{"compound": "SrP3", "space_group": "C2/m", "method": "N12", "calculated band gap [eV]": 0.55}
{"compound": "Pb2TiF8", "space_group": "C2/m", "system": "on the lattice of Sn2TiF8", "method": "DSH", "calculated band gap [eV]": 6.38}
{"compound": "InGa4AlNP5", "space_group": "Cm", "method": "r2SCAN0", "calculated band gap [eV]": 1.79}
{"compound": "ZnBiI", "space_group": "No. 63", "system": "+1.6% uniaxial strain parallel to [001]", "method": "DFT-LDA", "calculated band gap [eV]": 0.00}
{"compound": "Li2O", "space_group": "No. 225", "experiment": "band gap 8.0 eV (single crystal)", "method": "GW (G0W0@r2SCAN)", "calculated band gap [eV]": 7.60}
{"compound": "scheelite CaWO4", "method": "B3LYP", "calculated band gap [eV]": 5.98}
{"compound": "SrOs2O6", "space_group": "No. 162", "system": "+1.5% biaxial strain in (0001), no Poisson relaxation", "method": "r2SCAN-L", "calculated band gap [eV]": 0.00}
{"compound": "SiGeS2Se2", "space_group": "No. 74", "method": "HSE06+D3(BJ)", "calculated band gap [eV]": 2.19}